Crystal	Space group	Theory	Calculated band gap [eV]
Cs2NaGaF6	C2/m	HSE	7.8
Ba2 O6 Re1 Ti1	#123	r²SCAN+U	1.2
PH2Cl	P21	r²SCAN+D4	3.9
Li2SrZnN2	R-3m	r²SCAN	1.4
Ni2 O6 W1 Zn1	#146	r²SCAN+U	2.9
Cr1 O2 Sr1	#123	PBE0	2.7
Li4 S4 Ti1	#121	HSE	3.5
Ca1 Ga2 P2	#194	HSE	0.8